1. La3SbO3 [P-31c], temperature: 300: Boltzmann equation in PET-MAD, on a structure that the potential relaxed and DFT didn't mean phonon thermal conductivity κ_ph at 300 K from the Peierls-Boltzmann equation with a learned interatomic potential 2.48 W/(m·K), highest principal lattice thermal conductivity at 300 K from the Peierls–Boltzmann equation with a machine-learned force field 2.61 W/(m·K), MLIP-BTE phonon thermal conductivity at 300 K, minimised over all directions 2.21 W/(m·K), ratio of maximum to minimum directional lattice thermal conductivity at 300 K from the Boltzmann transport equation with a machine learning interatomic potential 1.18, MLIP-BTE average κ_lat at 300 K with no isotope scattering 2.48 W/(m·K), average phonon linewidth as a percentage of frequency at 300 K from a BTE calculation with a machine learning potential (MLP) 2.14 %
2. CsTlZnSiTe₄ [C2/c], temperature: 300: Boltzmann equation in PET-MAD, on a structure that the potential relaxed and DFT didn't mean phonon thermal conductivity κ_ph at 300 K from the Peierls-Boltzmann equation with a learned interatomic potential 0.22 W/(m·K), highest principal lattice thermal conductivity at 300 K from the Peierls–Boltzmann equation with a machine-learned force field 0.25 W/(m·K), MLIP-BTE phonon thermal conductivity at 300 K, minimised over all directions 0.18 W/(m·K), ratio of maximum to minimum directional lattice thermal conductivity at 300 K from the Boltzmann transport equation with a machine learning interatomic potential 1.36, MLIP-BTE average κ_lat at 300 K with no isotope scattering 0.22 W/(m·K), average phonon linewidth as a percentage of frequency at 300 K from a BTE calculation with a machine learning potential (MLP) 5.61 %
3. CsCdAsTe₃ [Pmn2₁], temperature: 300: Boltzmann equation in PET-MAD, on a structure that the potential relaxed and DFT didn't mean phonon thermal conductivity κ_ph at 300 K from the Peierls-Boltzmann equation with a learned interatomic potential 0.37 W/(m·K), highest principal lattice thermal conductivity at 300 K from the Peierls–Boltzmann equation with a machine-learned force field 0.39 W/(m·K), MLIP-BTE phonon thermal conductivity at 300 K, minimised over all directions 0.35 W/(m·K), ratio of maximum to minimum directional lattice thermal conductivity at 300 K from the Boltzmann transport equation with a machine learning interatomic potential 1.11, MLIP-BTE average κ_lat at 300 K with no isotope scattering 0.37 W/(m·K), average phonon linewidth as a percentage of frequency at 300 K from a BTE calculation with a machine learning potential (MLP) 3.50 %
4. MgMoO₄ (magnesium molybdate) [Pnc2], temperature: 300: Boltzmann equation in PET-MAD, on a structure that the potential relaxed and DFT didn't mean phonon thermal conductivity κ_ph at 300 K from the Peierls-Boltzmann equation with a learned interatomic potential 0.85 W/(m·K), highest principal lattice thermal conductivity at 300 K from the Peierls–Boltzmann equation with a machine-learned force field 0.89 W/(m·K), MLIP-BTE phonon thermal conductivity at 300 K, minimised over all directions 0.81 W/(m·K), ratio of maximum to minimum directional lattice thermal conductivity at 300 K from the Boltzmann transport equation with a machine learning interatomic potential 1.09, MLIP-BTE average κ_lat at 300 K with no isotope scattering 0.85 W/(m·K), average phonon linewidth as a percentage of frequency at 300 K from a BTE calculation with a machine learning potential (MLP) 7.26 %
5. Rb₃AgBa₄Hf₄Nb₄O₂₄ [P4̄3m], temperature: 300: Boltzmann equation in PET-MAD, on a structure that the potential relaxed and DFT didn't mean phonon thermal conductivity κ_ph at 300 K from the Peierls-Boltzmann equation with a learned interatomic potential 3.46 W/(m·K), highest principal lattice thermal conductivity at 300 K from the Peierls–Boltzmann equation with a machine-learned force field 3.46 W/(m·K), MLIP-BTE phonon thermal conductivity at 300 K, minimised over all directions 3.46 W/(m·K), ratio of maximum to minimum directional lattice thermal conductivity at 300 K from the Boltzmann transport equation with a machine learning interatomic potential 1.00, MLIP-BTE average κ_lat at 300 K with no isotope scattering 3.48 W/(m·K), average phonon linewidth as a percentage of frequency at 300 K from a BTE calculation with a machine learning potential (MLP) 2.51 %
6. AgZnSbSe₄ [I4̄], temperature: 300: Boltzmann equation in PET-MAD, on a structure that the potential relaxed and DFT didn't mean phonon thermal conductivity κ_ph at 300 K from the Peierls-Boltzmann equation with a learned interatomic potential 1.39 W/(m·K), highest principal lattice thermal conductivity at 300 K from the Peierls–Boltzmann equation with a machine-learned force field 1.55 W/(m·K), MLIP-BTE phonon thermal conductivity at 300 K, minimised over all directions 1.31 W/(m·K), ratio of maximum to minimum directional lattice thermal conductivity at 300 K from the Boltzmann transport equation with a machine learning interatomic potential 1.18, MLIP-BTE average κ_lat at 300 K with no isotope scattering 1.40 W/(m·K), average phonon linewidth as a percentage of frequency at 300 K from a BTE calculation with a machine learning potential (MLP) 3.13 %
7. AgGa₂Si₂As₅ [Imm2], temperature: 300, grain: 50: Boltzmann equation in PET-MAD, on a structure that the potential relaxed and DFT didn't mean phonon thermal conductivity κ_ph at 300 K from the Peierls-Boltzmann equation with a learned interatomic potential 6.18 W/(m·K), highest principal lattice thermal conductivity at 300 K from the Peierls–Boltzmann equation with a machine-learned force field 7.53 W/(m·K), MLIP-BTE phonon thermal conductivity at 300 K, minimised over all directions 5.07 W/(m·K), ratio of maximum to minimum directional lattice thermal conductivity at 300 K from the Boltzmann transport equation with a machine learning interatomic potential 1.49, MLIP-BTE average κ_lat at 300 K with no isotope scattering 6.23 W/(m·K), average phonon linewidth as a percentage of frequency at 300 K from a BTE calculation with a machine learning potential (MLP) 1.06 %
8. Ba₆Ca₃Pb₃Cu₆Sn₆Sb₂S₃₂ [R3], temperature: 300: Boltzmann equation in PET-MAD, on a structure that the potential relaxed and DFT didn't mean phonon thermal conductivity κ_ph at 300 K from the Peierls-Boltzmann equation with a learned interatomic potential 0.34 W/(m·K), highest principal lattice thermal conductivity at 300 K from the Peierls–Boltzmann equation with a machine-learned force field 0.34 W/(m·K), MLIP-BTE phonon thermal conductivity at 300 K, minimised over all directions 0.33 W/(m·K), ratio of maximum to minimum directional lattice thermal conductivity at 300 K from the Boltzmann transport equation with a machine learning interatomic potential 1.03, MLIP-BTE average κ_lat at 300 K with no isotope scattering 0.34 W/(m·K), average phonon linewidth as a percentage of frequency at 300 K from a BTE calculation with a machine learning potential (MLP) 7.38 %